{"compound": "rhombohedral Ga3AlAs4", "space_group": "R3m, #160", "system": "neutral Ga vacancy defect (site 6 of 6), 48 atoms/cell", "method": "r²SCAN+D3(BJ)-ATM", "calculated widest gap in the density of states around E_F [eV]": 0.717, "calculated highest occupied to lowest unoccupied eigenvalue gap [eV]": 0.000, "experiment": "Ga0.75Al0.25As (alloy, F-43m): band gap 1.81 eV (film, 300 K, direct, reflectivity)"}